Compound & Space group & Case & Method & Result \\
\hline
full-Heusler Ni2HfSn & - & compare: mixture & BEEF-vdW against the same mixture relaxed again & reaction energy for formation from competing phases with the BEEF-vdW functional 20 meV/atom \\
Fe2 Ga1 Ir1 & F-43m & - & r²SCAN & formation energy per atom -0.26 eV atom⁻¹ \\